We ran HSE06+D3 on GaSeI (space group C2/m) (on the lattice of AlSeI) and found that its computed band gap is 2.06 eV. We ran DFT-PBEsol on orthorhombic BaIn3Bi (space group Fmm2) and found that its lattice constant a is 6.924 Å, its lattice constant b is 6.935 Å, its lattice constant c is 13.29 Å, its density is 7.187 g/cm³, its mean distance to the nearest neighbour is 3.109 Å and its mean distance from Bi to its 5 nearest neighbours is 3.143 Å. When trigonal MgAu2ZnSn (space group P3m1) is calculated with PET-MAD-S 1.6 (machine-learned potential), the bulk modulus is 72 GPa. When tetragonal Be2CuGaTe4 (space group I-42m) is calculated with DFT-PBEsol, the formation energy is -0.27 eV per atom. When LaCoNiP2 (space group I-4m2) (-1% biaxial strain in the (001) plane) is calculated with DFT-HSE06, the net magnetic moment is 0.43 μB per atom. When TaPd (space group P4/nmm) is calculated with r2SCAN+SOC, the formation energy is -0.38 eV per atom. When L12 HfIr3 is calculated with DFT-r2SCAN, the density of states within about 0.4 eV of the Fermi level is 0.674 states/eV per atom, the shear modulus (Hill average) is 169.4 GPa, the Young's modulus (Hill average) is 428.6 GPa, the elastic constant C11 is 453.6 GPa, the elastic constant C12 is 229.3 GPa and the elastic constant C44 is 223.4 GPa. We ran PET-MAD-S 1.6+D3(BJ) (machine-learned potential) on SbNbO4 (space group Cmc21) (-0.8% biaxial strain in the (001) plane) (remark: without LO-TO splitting) and found that its highest zone-center phonon frequency is 874 cm⁻¹.